Calculated properties

CoGa2 (Fddd) by MACE-MPA-0 (machine-learned potential) -> average volume per atom 14.1 Å³ per atom